{"compound": "parallel bilayer of WS2 on MoS2 midway between AbA BcB and AbA CaC stacking", "system": "stacking labeled bottom to top, anions in uppercase, strained to a common lattice constant, applied out-of-plane field D/ε0, positive upward, fixed atomic positions", "method": "DFT-LDA", "remark": "not checked against measurements", "total energy relative to the AbA BcB configuration in an applied out-of-plane field of -2 V/nm [meV per unit cell]": 18.43, "total energy relative to the AbA BcB configuration in an applied out-of-plane field of -1 V/nm [meV per unit cell]": 18.10, "total energy relative to the AbA BcB configuration in an applied out-of-plane field of -0.4 V/nm [meV per unit cell]": 17.89, "total energy relative to the AbA BcB configuration in an applied out-of-plane field of 0 V/nm [meV per unit cell]": 17.75, "total energy relative to the AbA BcB configuration in an applied out-of-plane field of 0.4 V/nm [meV per unit cell]": 17.61, "total energy relative to the AbA BcB configuration in an applied out-of-plane field of 1 V/nm [meV per unit cell]": 17.39}
{"compound": "a-InGaZnO (In:Ga:Zn = 1:4:1)", "system": "Ga atom (bonded to 4 O; 3.70 Å from the defect) at an O vacancy (charge 0; the missing O was bonded to 3 Ga; nearest metals Ga at 1.5 Å, Ga at 1.7 Å, Ga at 2.3 Å, Ga at 3.1 Å and Zn at 3.1 Å)", "method": "r2SCAN meta-GGA", "remark": "not checked against measurements; a learned potential made the glass; with the core hole its sign may differ", "initial-state Ga 1s core-level shift (CLS) from the mean Ga binding energy in the defect-free film [eV]": -0.01, "Ga 1s binding energy shift without final-state effects, relative to the same atom in the absence of the defect [eV]": 0.05}
{"compound": "β-phase Si3N4 (0001) surface functionalized with OH at 6.0 groups/nm² and NH at 6.0 groups/nm²", "system": "etch step (*N)2(*NH)Si(OH) + H2O(g) → (*N)(*NH)Si(OH)2 + *NH (H2O breaking the Si-N back bond (to *N)), computational cell spanning 1.50 nm² in the surface plane", "method": "r2SCAN+rVV10", "remark": "the surface is metastable, as it has a lower form", "change in the slab's outward dipole per simulation cell from the unreacted surface to the products before desorption [e Å]": 0.30}
{"compound": "a free-standing (110) film of 8 cation layers cut from zinc blende (F-43m) GaN", "system": "indexed on a 4.5 × 4.5 × 4.5 Å cell, bare", "method": "r2SCAN+rVV10", "remark": "not checked against measurements", "average bond length d_avg of surface N coordinated to 3 metal atoms [Å]": 1.88, "average net atomic charge (Bader) of surface nitrogen with 3 cation neighbors [e]": -1.52}
{"compound": "w-Ga0.500Sc0.500N with a 180° domain wall on (10-10)", "system": "zigzag-type IDB*, one random solid-solution snapshot, N = 216 sites", "method": "r2SCAN+rVV10", "mean Ga bond length inside a domain [Å]": 1.970, "mean Sc bond length inside a domain [Å]": 2.093, "avg. Ga bond length, DW region [Å]": 1.968, "avg. Sc bond length, DW region [Å]": 2.103}
{"compound": "(110) surface of molybdenum with a 2×1 superstructure of oxygen in threefold hollows at half-monolayer coverage", "system": "surface Mo atom (bonded to 2 O and 10 Mo, and to O and C of the adsorbate; 1.0 Å below the adsorbate-free surface's top heavy atom) beside intact adsorbed Mo(CO)6, coverage 0.89 × 10¹⁴ cm⁻²", "method": "r2SCAN ΔSCF on r2SCAN+rVV10 geometries", "remark": "its lab check passed, but had no case like this; at best metastable, as a reacted form is lower", "Mo 3d5/2 BE (vs. E_F, one-point calibration to experiment) [eV]": 228.39, "Mo 3d5/2 BE shift from the substrate signal [eV]": 0.49, "initial-state Mo 3d5/2 chemical shift referenced to the substrate signal [eV]": 0.56, "core-hole screening contribution to the Mo 3d5/2 BE shift relative to the substrate signal [eV]": -0.07}
{"compound": "aqueous-phase scission of the indium–oxygen bond in In(OH)2(H2O)-OIn(OH)2(H2O) (a molecular model for In2O3) by H3PO4", "system": "plus 3 explicit H2O, etchant conc. 1 M, route beginning with attachment of the incoming group to the metal", "method": "ωB97M-V/C-PCM//B3LYP-D4", "remark": "this method missed its lab check; in ωB97M-V/SMD it lies below a neighboring minimum, so is no barrier from that side; includes the metal's uptake of water; the metal may hold too few waters; forms with a further bridge, which can be much lower, were left out", "relative Gibbs energy of TS2 (hydrogen transfer, 25 °C, separated reactants as zero) [kJ mol⁻¹]": -87.6}
{"compound": "reaction Al(CH3CH(CH2)CH3)2(CH3CH(CH3)O)* → Al(CH3CH(CH2)CH3)(CH3CH(CH3)O)* + CH3CH(CH2)CH3* on Al-terminated γ-TiAl(110)", "method": "r2SCAN+rVV10//rev-vdW-DF2", "remark": "this method puts whole depositions too far uphill; the slab's lower magnetic state isn't used", "energy change of the surface reaction, each species adsorbed on its own [eV]": -0.05}
{"compound": "amorphous SiO2 with 4.1 OH per nm²", "system": "reaction O-H* + Ta(NMe2)5 → O-Ta(NMe2)4* + HNMe2 (Ta(NMe2)5 = pentakis(dimethylamido)tantalum) at a full inhibitor layer of (dimethylamino)trimethylsilane (bound by SiMe3(NMe2) + H* → SiC3H9* + C2H7N; 2.8 per nm²), 1.45 nm² cell", "method": "optB88-vdW//r2SCAN+rVV10", "remark": "not checked against measurements; one patch of a glass that a learned potential made; the slab has a lower form", "energy change of reaction from isolated reactants to adsorbed products [eV]": 2.23, "ΔE_r for non-interacting reactants going to non-interacting products [eV]": 1.43}
{"compound": "hydroxylated m-HfO2(-111) with 2.3 terminal and 2.3 bridging OH groups per nm²", "system": "band of the O-H stretch of OH bonded to two Hf (one mode per cell) at the reacting site after the step O-H* + SiMe3(NMe2) → O-SiMe3* + HNMe2, cell covering 1.3 square nanometres", "method": "r2SCAN+rVV10", "remark": "such values missed their lab check in r2SCAN+rVV10; the product may have lower forms", "harmonic normal-mode frequency [cm^-1]": 3747, "band position with Morse anharmonic correction [cm^-1]": 3557, "harmonic frequency with H replaced by D [cm^-1]": 2727}
{"compound": "gas-phase reaction In(vinyl)Cl2 → InCl2 + vinyl", "method": "a collision-limit estimate on CCSD(T)//PBE0-D3(BJ)", "remark": "not checked against measurements", "upper limit of log10 k∞ (k∞ in s⁻¹) at 200 °C": -13.4, "upper limit of log10 k∞ (k∞ in s⁻¹) at 300 °C": -7.7, "upper limit of log10 k∞ (k∞ in s⁻¹) at 400 °C": -3.8}
{"compound": "wurtzite AlN containing 8.33 at.% boron relative to total cations", "system": "(0001) film, ε_xx = ε_yy = -1%, single SQS cell (Al44B4N48)", "method": "GGA-PBEsol", "remark": "the same calculation in r2SCAN+rVV10 missed its lab check", "high-frequency relative permittivity ε_∞ perpendicular to c": 4.59, "optical dielectric constant along the c-axis": 4.85}
{"compound": "tungstia (WO3)", "space_group": "P21/c", "system": "In atom occupying a W lattice site (In_W)", "method": "DD-RSH-CAM", "(+/0) charge transition level above the VBM [eV]": 1.89, "(+/0) charge transition level below the CBM [eV]": 2.00, "(2-/3-) charge transition level above the VBM [eV]": 2.17, "(2-/3-) charge transition level below the CBM [eV]": 1.72}
{"compound": "NH2N* decomposition to NH2* + N* on the N termination of ε-TaN(10-11)", "method": "r2SCAN+rVV10//rev-vdW-DF2", "remark": "not checked against measurements", "energy change of the surface reaction, each species adsorbed on its own [eV]": -2.32}
{"compound": "Al replacing Si at the (131) twin boundary in C54-phase TiSi2", "system": "Γ = 1/0.73 atoms/nm², orthorhombic axes labelled so that a < b < c", "method": "r2SCAN meta-GGA", "remark": "not checked against measurements", "lowest segregation energy, referenced to a substitutional site in bulk TiSi2 (negative values favour segregation) [eV]": -0.21}
{"compound": "gas-phase negative ion formation via e⁻ + RuO2H → Ru(O)H + O⁻", "method": "CCSD(T)//ωB97X-D3(BJ)", "remark": "not checked against measurements; some of this molecule's thresholds have a large triples correction", "0 K thermochemical limit for the reaction [eV]": 4.02}
{"compound": "(111) face of bare copper", "system": "ordered monolayer of the carboxylic acid C19H38O2 (R-COOH → RCOO* + ½ H2, R = octadecyl), 5.21 × 10¹⁴ molecules/cm², 2 per cell", "method": "r2SCAN+rVV10 on rev-vdW-DF2 geometries", "remark": "not checked against measurements", "ΔE_rxn per molecule (vs uncoated surface + gas, negative if favourable) [eV]": -2.33, "substrate work function before coating [eV]": 4.95}
{"compound": "MgCu2-type Al2Ca", "method": "r2SCAN meta-GGA", "remark": "not checked against measurements", "PDOS_Ca-s(E_F)/ΣPDOS(E_F) [%]": 3, "percentage Ca p character of the projected density of states at the Fermi level [%]": 2, "Ca d-state weight in the summed PDOS at E_F [%]": 13, "PDOS_Al-s(E_F)/ΣPDOS(E_F) [%]": 14, "percentage Al p character of the projected density of states at the Fermi level [%]": 66, "Al d-state weight in the summed PDOS at E_F [%]": 2}
{"compound": "RuCp adsorbed on Ru(10-15)", "method": "optB88-vdW//rev-vdW-DF2", "remark": "the same calculation in rev-vdW-DF2 missed its lab check", "formation energy w.r.t. Ru(s) + CH4(g) + H2(g) [eV]": 3.49}
{"compound": "gas-phase dissociation AsH2(OEt)⁻ → AsH2 + OEt⁻", "method": "ωB97M-V//ωB97X-D3(BJ)", "remark": "not checked against measurements; the ion is at best metastable", "ΔE of dissociation at 0 K [eV]": 0.84}
{"compound": "displacement of one H2O from [Zn(H2O)6]²⁺(aq) by C2H2N3⁻(aq) to form [Zn(C2H2N3)(H2O)5]⁺(aq)", "system": "ligand, in any protonation state: 1,2,3-triazole", "method": "LC-ωPBE-D3(BJ)/SMD//B3LYP-D4 with no outer waters", "remark": "the same calculation in ωB97M-V/SMD missed its lab check; the method's mean absolute error on like measurements is 8.8 log units", "log10 of the stability constant at 25 °C": 9.9}
{"compound": "attack of two HF molecules in water that cleaves the Si–O bond of Si(OSiH3)F2-OSiH3 (a molecular model of SiO2)", "system": "3 additional explicit water molecules, 1 M preassociated etchant, associative pathway", "method": "LC-ωPBE-D3(BJ)/SMD//B3LYP-D4", "remark": "this method missed its lab check", "free energy of the pre-reaction complex with respect to the isolated reactants at 25 °C [kJ mol⁻¹]": 34.9, "Gibbs free energy of the first transition state (Si-F bond formation) relative to the separated reactants at 25 °C [kJ mol⁻¹]": 47.5, "ΔG of the first intermediate (adduct) vs. separated reactants at 25 °C [kJ mol⁻¹]": 35.5, "free energy of intermediate 2 (an adduct) with respect to the isolated reactants at 25 °C [kJ mol⁻¹]": 42.7, "G_rel of the 3rd TS (Si-O bond-breaking step, T = 25 °C, zero at isolated reactants) [kJ mol⁻¹]": 55.6, "ΔG_PC relative to isolated reactants (T = 25 °C) [kJ mol⁻¹]": 19.5}
{"compound": "gaseous SeMeBr", "system": "name: bromo(methyl)selenium", "method": "ωB97M-V without VV10//ωB97X-D3(BJ)", "remark": "not checked against measurements", "mean static electronic polarisability [Å³]": 9.65}
{"compound": "Gd,Ta-codoped polar orthorhombic ZrO2 (Pca2₁) with 12.5% Gd and 12.5% Ta on the cation sites", "system": "fully relaxed, single Zr24Gd4Ta4O64 SQS", "method": "r2SCAN meta-GGA", "remark": "not checked against measurements", "mean electronic dielectric constant": 5.02}
{"compound": "stack of monoclinic HfO2(001) between TaC(001) electrodes", "system": "interface number 1", "method": "r2SCAN meta-GGA", "remark": "one small model of the interface", "N(C–Hf)/A across the electrode/oxide interface [per nm²]": 4.5, "d_avg(C-Hf) across the electrode/oxide interface [Å]": 2.35, "N(Ta–O)/A across the electrode/oxide interface [per nm²]": 9.1, "d_avg(Ta-O) across the electrode/oxide interface [Å]": 2.23}
{"compound": "wet-etch step in which aqueous HF2⁻ cleaves SiHF2-H at the Si-H bond", "system": "with 3 extra explicit water molecules and 1 M etchant, via an associative route", "method": "ωB97M-V/SMD//B3LYP-D4", "remark": "this method missed its lab check", "effective activation Gibbs energy at 25 °C (maximum rise above the lowest preceding minimum, reactants included) [kJ mol⁻¹]": 40.6, "log10 k (Eyring, per bond, k in s⁻¹, 25 °C, 1 M etchant)": 5.7, "log10 of the bimolecular Eyring rate constant per bond (L mol⁻¹ s⁻¹, 25 °C, dilute limit)": 7.3}
{"compound": "abstraction VCl4(g) + SiH3(g) → VCl3(g) + SiH3Cl(g)", "method": "ωB97X-D3(BJ)", "reaction entropy ΔS_r (298 K, 1 bar) [J/(mol K)]": 8.2, "zero-point energy correction to the reaction enthalpy [kJ mol⁻¹]": 7.8}
{"compound": "the aqueous cleavage of the Ge-O bond of Ge(OH)3-OSiH3 (a cluster model of SiGe's oxide) by water", "system": "3 further explicit waters, in pure water, associative path", "method": "r2SCAN-D4/SMD//B3LYP-D4", "remark": "this method missed its lab check; in ωB97M-V/SMD it lies below a neighboring minimum, so is no barrier from that side", "G_rel of the 2nd TS (2 H transfers, T = 25 °C, zero at isolated reactants) [kJ mol⁻¹]": 27.3, "Gibbs free energy change at 25 °C from the isolated reactants to the third transition state (transfer of hydrogen) [kJ mol⁻¹]": 31.3, "ΔG_TS4 relative to the sum of the isolated reactants (Ge-O scission, T = 25 °C) [kJ mol⁻¹]": 37.4}
{"compound": "Al(CH3CH(CH2)CH3)2I* → Al(CH3CH(CH2)CH3)2* + I* on the Al/Sc-terminated Al3Sc(111) surface", "method": "rev-vdW-DF2", "aluminum-iodine distance in the activated complex (bond being broken) [Å]": 3.64, "imaginary frequency of the transition state (magnitude, rigid slab) [cm^-1]": 17, "transition-state net Bader charge of the adsorbate [e]": -0.78, "ΔZPE‡ (forward) [eV]": 0.00}
{"compound": "intermetallic LiPdGa2", "space_group": "Fm-3m", "system": "r2SCAN-optimized geometry", "method": "LAK", "mean Fermi velocity v_F [×10⁵ m/s]": 12.1}
{"compound": "amorphous In-Ga-O with In:Ga = 3:1", "system": "O atom (neighbours Ga at 1.84 Å (which has 3 O), Ga at 1.92 Å (4 O), In at 2.26 Å (6 O); 2.2 Å from the defect) at an O vacancy (charge +1; the missing O was bonded to 1 In and 2 Ga; nearest metals Ga at 1.7 Å, In at 2.1 Å, Ga at 2.1 Å, Ga at 3.2 Å and In at 3.2 Å)", "method": "r2SCAN meta-GGA", "remark": "not checked against measurements; a learned potential made the glass; this form is never the stable one in HSE06", "contact hyperfine parameter for O-17 [MHz]": -50.1, "smallest-magnitude ¹⁷O A-tensor principal component [MHz]": -37.4, "principal ¹⁷O HFCC (middle in magnitude) [MHz]": -37.8, "principal ¹⁷O HFCC (largest in magnitude) [MHz]": -75.1}
{"compound": "the gas-phase oxidative addition Pt(CH3)2 + NH3 → PtH(CH3)2(NH2)", "method": "PBE0-D3(BJ)//ωB97X-D3(BJ)", "remark": "the same calculation in ωB97M-V missed its lab check on activation energies", "Δ‡H at 298 K (singlet PES, referenced to separated reactants) [kJ mol⁻¹]": 59.6}